Computed values

[HISS] SiO2 on fully strained Si0.75Ge0.25(110) (a∥ = a_Si), Si dangling bond (backed by three Si, a centre of the Pb family) near the interface, 0.7 Å into the Si0.75Ge0.25 from interface 2, total charge 0, reaction: Si-H + HF → Si-F + H2 (remark: one path at one site in one model; an end point may not be fully relaxed; the products have a lower arrangement; not checked against measurements): final-state energy relative to the isolated neutral passivated site and gas-phase HF = 0.77 eV
[r2SCAN+rVV10] unsaturated bond on a Ge atom bonded to three other Ge atoms, close to the interface of HfO2 on Ge(001), 0.7 Å into the Ge from interface 2, the lower (001) face of Ge against HfO2, total charge 0, reaction: Ge-H + HF → Ge-F + H2 (remark: one path at one site in one model; an end point may not be fully relaxed; not checked against measurements): final-state energy relative to the isolated neutral passivated site and gas-phase HF = -0.71 eV, ΔE of reaction, isolated reactants to isolated products = -0.62 eV